Simulation summary

non-crystalline Si3N4 with 4.3 surface NH2 and 4.3 surface NH per square nanometer, reaction N-H* + RuCp2 → N-Ru(C5H5)* + CpH (RuCp2 = bis(cyclopentadienyl)ruthenium) at a full inhibitor layer of acetic acid (bound by AcOH + NH2* → C2H3O2* + NH3; 4.3 per nm²), less one molecule per cell,, 1.16 nm² cell, gas at 10 Pa; transition-state theory on ωB97M-V//r2SCAN+rVV10 (remark: not checked against measurements; its edge-sharing tetrahedra may be unusually reactive; one patch of a glass that a learned potential made; the slab has a lower form; with estimated vibrations); Arrhenius activation energy of the reaction from the adsorbed state (250 °C) 3.60 eV; log10 of the rate constant of the reaction from the adsorbed state in s⁻¹ (250 °C) -22.9; log10 of the reverse rate constant in s⁻¹ (250 °C) 5.9; log10 of the reaction probability per collision (250 °C) -30.8
Mo (110), bare, reaction MoO2Br2 → MoO2Br* + Br* at a full inhibitor layer of acetic acid (bound by AcOH → C2H3O* + O* + ½ H2; 3.9 per nm²), less one molecule per cell,, 1.54 nm² cell, gas at 10 Pa; transition-state theory on optB88-vdW//r2SCAN+rVV10 (remark: not checked against measurements; an unconfirmed saddle; with estimated vibrations); Arrhenius activation energy of the reaction from the adsorbed state (400 °C) 0.68 eV; log10 of the rate constant of the reaction from the adsorbed state in s⁻¹ (400 °C) 8.1; log10 of the reverse rate constant in s⁻¹ (400 °C) 6.8; log10 of the forward rate per site in s⁻¹, ignoring the reverse reaction (400 °C) 4.1
clean TiN(100), reaction GaCl3 → GaCl2* + Cl*, 1.16 nm² cell, gas at 10 Pa; transition-state theory on optB88-vdW//r2SCAN+rVV10 (remark: r2SCAN+rVV10 missed its lab check on sticking probabilities; a higher saddle may lie on the way; other bonds change too; the adsorbed molecule has a nearly broken bond; the saddle may be that of another motion); Arrhenius activation energy of the reaction from the adsorbed state (250 °C) 0.50 eV; log10 of the rate constant of the reaction from the adsorbed state in s⁻¹ (250 °C) 7.0; log10 of the forward rate per site in s⁻¹, ignoring the reverse reaction (250 °C) 4.2
W (110), bare, reaction nPrCOOH → C4H7O2* + H* (by C-H scission; nPrCOOH = butanoic acid), 1.13 nm² cell, gas at 10 Pa; transition-state theory on rev-vdW-DF2//r2SCAN+rVV10 (remark: this method missed its lab check on sticking probabilities; the adsorbed molecule has a nearly broken bond); Arrhenius activation energy of the reaction from the adsorbed state (250 °C) 0.49 eV; log10 of the rate constant of the reaction from the adsorbed state in s⁻¹ (250 °C) 8.7
amorphous HfO2 with 6.7 OH per 100 Å² of surface, reaction [C4H10O3P]H* + HfCl4 → [C4H10O3P]HfCl3* + HCl at a full inhibitor layer of butylphosphonic acid (bound by BuPO3H2 + OH* → PC4H10O3* + H2O; 3.3 per nm²), 1.19 nm² cell, gas at 10 Pa; transition-state theory on ωB97M-V//r2SCAN+rVV10 (remark: not checked against measurements; an unconfirmed saddle; one patch of a glass that a learned potential made; with estimated vibrations); Arrhenius activation energy of the reaction from the adsorbed state (250 °C) 0.62 eV; log10 of the rate constant of the reaction from the adsorbed state in s⁻¹ (250 °C) 7.1; log10 of the reverse rate constant in s⁻¹ (250 °C) 10.4; log10 of the reaction probability per collision (250 °C) 0.0
amorphous Al2O3 with 7.2 OH per 100 Å² of surface, reaction [C4H9O3P]H* + Ru(EtCp)2 → [C4H9O3P]Ru(EtCp)* + EtCpH (Ru(EtCp)2 = bis(ethylcyclopentadienyl)ruthenium) at a full inhibitor layer of butylphosphonic acid (bound by BuPO3H2 + OH* → PC4H10O3* + H2O; 5.4 per nm²), less one molecule per cell,, 1.11 nm² cell, gas at 10 Pa; transition-state theory on HSE06-D3(BJ)//r2SCAN+rVV10 (remark: not checked against measurements; one patch of a glass that a learned potential made; the reference layer relaxed to a lower form; the slab has a lower form; with estimated vibrations); Arrhenius activation energy of the reaction from the adsorbed state (250 °C) 2.54 eV; log10 of the rate constant of the reaction from the adsorbed state in s⁻¹ (250 °C) -12.6; log10 of the reverse rate constant in s⁻¹ (250 °C) 6.3; Arrhenius activation energy of desorption of the gaseous product (250 °C) 0.41 eV; log10 of the rate constant of desorption of the gaseous product in s⁻¹ (250 °C) 13.0; log10 of the reaction probability per collision (250 °C) -24.1
hydroxylated ZrO2(-111) in the monoclinic phase, with 4.5 bridging OH/nm², reaction O-H* + Ru(tmm)(CO)3 → O-Ru(CO)3(tmm·H)* (Ru(tmm)(CO)3 = tricarbonyl(trimethylenemethane)ruthenium), 1.33 nm² cell, gas at 10 Pa; transition-state theory on r2SCAN+rVV10 (remark: this method missed its lab check on sticking probabilities; a lower path may exist; with estimated vibrations); Arrhenius activation energy of the reaction from the adsorbed state (250 °C) 0.96 eV; log10 of the prefactor of the reaction from the adsorbed state in s⁻¹ (250 °C) 13.1; log10 of the rate constant of the reaction from the adsorbed state in s⁻¹ (250 °C) 3.8; log10 of the reverse rate constant in s⁻¹ (250 °C) 5.1; log10 of the forward rate per site in s⁻¹, ignoring the reverse reaction (250 °C) -3.0
dried a-SiO2 substrate with strained Si exposed at the surface and free OH at 1.4 groups/nm², reaction Mo(CO)6 → Mo(CO)5* + CO, 1.45 nm² cell, gas at 10 Pa; transition-state theory on ωB97M-V//r2SCAN+rVV10 (remark: r2SCAN+rVV10 missed its lab check on sticking probabilities; one patch of a glass that a learned potential made; the slab has a lower form); Arrhenius activation energy of the reaction from the adsorbed state (250 °C) 1.27 eV; log10 of the rate constant of the reaction from the adsorbed state in s⁻¹ (250 °C) 1.1; log10 of the reverse rate constant in s⁻¹ (250 °C) 7.8; log10 of the reaction probability per collision (250 °C) -10.3
Ru (0001), bare, reaction MeSH → SMe* + H* (by S-H scission; MeSH = methanethiol), 1.01 nm² cell, gas at 10 Pa; transition-state theory on optB88-vdW//r2SCAN+rVV10 (remark: r2SCAN+rVV10 missed its lab check on sticking probabilities); Arrhenius activation energy of the reaction from the adsorbed state (250 °C) 0.18 eV; log10 of the rate constant of the reaction from the adsorbed state in s⁻¹ (250 °C) 10.8; log10 of the reverse rate constant in s⁻¹ (250 °C) -1.9; log10 of the reaction probability per collision (250 °C) 0.0
Cu2O(100) with 5.6 bridging OH per nm² (a model of copper's native oxide), carrying the product of Ru(EtCp)2 → C14H17Ru* + H* (by C-H scission, and then H2O leaves to the gas, taking the surface's OH with it), reaction Ru(EtCp)(C7H8)* + H2 → RuH(C7H8)* + EtCpH, 1.43 nm² cell, gas at 10 Pa; transition-state theory on HSE06-D3(BJ)//r2SCAN+rVV10 (remark: not checked against measurements; the precursor's own reaction is doubtful; the reference surface relaxed to a lower form; the surface rearranged as it relaxed); Arrhenius activation energy of the reaction from the adsorbed state (250 °C) 1.90 eV; log10 of the rate constant of the reaction from the adsorbed state in s⁻¹ (250 °C) -7.2; log10 of the reverse rate constant in s⁻¹ (250 °C) 12.5; Arrhenius activation energy of desorption of the gaseous product (250 °C) 1.04 eV; log10 of the rate constant of desorption of the gaseous product in s⁻¹ (250 °C) 8.6; log10 of the reaction probability per collision (250 °C) -23.9
Pt (111), bare, reaction pyridine → C5H4N* + H* (by C-H scission), 1.07 nm² cell, gas at 10 Pa; transition-state theory on optB88-vdW//r2SCAN+rVV10 (remark: r2SCAN+rVV10 missed its lab check on sticking probabilities; its electronic state is in doubt); Arrhenius activation energy of the reaction from the adsorbed state (250 °C) 0.62 eV; log10 of the rate constant of the reaction from the adsorbed state in s⁻¹ (250 °C) 8.4; log10 of the reverse rate constant in s⁻¹ (250 °C) 4.4; log10 of the reaction probability per collision (250 °C) 0.0
bare Co(0001), reaction CoCp2 → Co(C5H5)* + C5H5* (CoCp2 = bis(cyclopentadienyl)cobalt), 0.84 nm² cell, gas at 10 Pa; transition-state theory on rev-vdW-DF2//r2SCAN+rVV10 (remark: this method missed its lab check on sticking probabilities; crowded by its periodic images; from a constrained structure, not a true saddle; the adsorbed molecule has a nearly broken bond; with estimated vibrations); Arrhenius activation energy of the reaction from the adsorbed state (250 °C) 0.64 eV; log10 of the rate constant of the reaction from the adsorbed state in s⁻¹ (250 °C) 6.8
amorphous TiO2 with 4.1 OH per 100 Å² of surface, reaction [C4H11O3P]* + Ru(tmm)(CO)3 → [C4H11O3P]Ru(tmm)(CO)2* + CO (Ru(tmm)(CO)3 = tricarbonyl(trimethylenemethane)ruthenium) at a full inhibitor layer of butylphosphonic acid (bound by BuPO3H2 + OH* → PC4H10O3* + H2O; 3.4 per nm²), 1.46 nm² cell, gas at 10 Pa; transition-state theory on HSE06-D3(BJ)//r2SCAN+rVV10 (remark: not checked against measurements; an unconfirmed saddle; one patch of a glass that a learned potential made; with estimated vibrations); Arrhenius activation energy of the reaction from the adsorbed state (250 °C) 1.77 eV; log10 of the rate constant of the reaction from the adsorbed state in s⁻¹ (250 °C) -4.3; log10 of the reverse rate constant in s⁻¹ (250 °C) 9.0; log10 of the reaction probability per collision (250 °C) -15.7
Cu (111), bare, reaction Hf(NMe2)4 → C8H23HfN4* + H* (by C-H scission; Hf(NMe2)4 = tetrakis(dimethylamido)hafnium) at a full inhibitor layer of methanethiol (bound by MeSH → CH3S* + ½ H2; 6.1 per nm²), 1.48 nm² cell, gas at 10 Pa; transition-state theory on r2SCAN+rVV10 (remark: not checked against measurements; an unconfirmed saddle; the inhibitors move aside, over an unknown barrier; with estimated vibrations); Arrhenius activation energy of the reaction from the adsorbed state (250 °C) 1.91 eV; log10 of the prefactor of the reaction from the adsorbed state in s⁻¹ (250 °C) 9.9; log10 of the rate constant of the reaction from the adsorbed state in s⁻¹ (250 °C) -8.5; log10 of the reaction probability per collision (250 °C) -22.3
bare C54-TiSi2(001), reaction MoO2Cl2 → MoO2Cl* + Cl* at a full inhibitor layer of aniline (bound by aniline → C6H6N* + H*; 4.5 per nm²), 1.57 nm² cell, gas at 10 Pa; transition-state theory on optB88-vdW//r2SCAN+rVV10 (remark: not checked against measurements; from a constrained structure, not a true saddle; the slab has a lower form; the top may be a constrained point on the way into the layer; with estimated vibrations); Arrhenius activation energy of the reaction from the adsorbed state (400 °C) 0.85 eV; log10 of the rate constant of the reaction from the adsorbed state in s⁻¹ (400 °C) 5.8; log10 of the forward rate per site in s⁻¹, ignoring the reverse reaction (400 °C) -4.1
amorphous Ta2O5 with 4.7 OH per 100 Å² of surface, reaction C5H7O2* + H2 → Hacac + H* at a full inhibitor layer of acetylacetone (enol) (bound by Hacac + OH* → C5H7O2* + H2O; 3.1 per nm²), 1.27 nm² cell, gas at 10 Pa; transition-state theory on HSE06-D3(BJ)//r2SCAN+rVV10 (remark: r2SCAN+rVV10 missed its lab check on layers' densities and losses; one patch of a glass that a learned potential made; the slab has a lower form); Arrhenius activation energy of the reaction from the adsorbed state (250 °C) 1.09 eV; log10 of the rate constant of the reaction from the adsorbed state in s⁻¹ (250 °C) -0.2; log10 of the reverse rate constant in s⁻¹ (250 °C) 12.8; Arrhenius activation energy of desorption of the gaseous product (250 °C) 0.99 eV; log10 of the rate constant of desorption of the gaseous product in s⁻¹ (250 °C) 9.6; log10 of the reaction probability per collision (250 °C) -15.8